freestanding (111)-oriented ZrO2 thin film 5 cation layers thick, cut from the ferroelectric orthorhombic Pca2_1 phase, polar axis ∥ c, O→N substitution on the (+) face and H⁺ added on the (−) face, 1 each per cell (46 Å²)
functional: r²SCAN+rVV10
remark: not checked against measurements; sensitive to the arrangement of H; the k-mesh can miss a band edge
surface ionization energy at the positive end of the polarization: 6.68 eV
ionisation energy at the polarisation's negative face: 6.27 eV
E_vac − E_CBM at the positive polar face: 2.51 eV
electron affinity (negative polarization face): 2.10 eV
calculated band gap (counting any surface states): 4.2 eV

free-standing (112) slab of tetragonal (P42/nmc) HfO2 with 8 cation layers, indexing cell: 3.6 × 3.6 × 5.2 Å, supercell: 1×2, surfaces: bare
functional: one-shot HSE06 on r²SCAN+rVV10 orbitals and geometries
remark: not checked against measurements; it may have no barrier to the lower form; only metastable; the k-mesh can miss a band edge
mean ionization potential (IP) of the top and bottom surfaces: 7.09 eV
electron affinity χ (two-surface average): 1.79 eV
calculated band gap (counting any surface states): 5.3 eV

freestanding (010)-oriented Hf0.5Zr0.5O2 thin film 6 cation layers thick, cut from the ferroelectric orthorhombic Pca2_1 phase, P ∥ c, alternating Hf/Zr planes, ε_biaxial = +1.5%, clean
functional: HSE06 on r²SCAN+rVV10 geometries
remark: this method missed its lab check; it may have no barrier to the lower form; only metastable; the k-mesh can miss a band edge
average bulk-referenced IP of the two surfaces: 8.59 eV